When Ag2SnPbBr6 [Cm] (+2% biaxial strain in the (001) plane) is calculated with B1WC, the calculated Eg is 3.6 eV.
When cubic Ti₆ZnAl [Pm3̄] is calculated with r²SCAN, the E_f is -0.2 eV/atom.
We ran LDA on hexagonal V₄GaC₂As [P6̄m2] and found that its D(E) averaged from about 0.2 eV below to about 0.2 eV above EF is 0.555 states/eV per atom.
When monoclinic Sn₃Zn₃Te₅Se [Cm] is calculated with r2SCAN+rVV10, the density ρ is 5.564 g/cc, the nearest-neighbor distance averaged over all atoms is 2.642 Å, the cell length a is 7.250 Å, the lattice constant b is 12.56 Å, the c-axis length is 8.663 Å and the cell angle beta (conventional cell) is 106.1 °.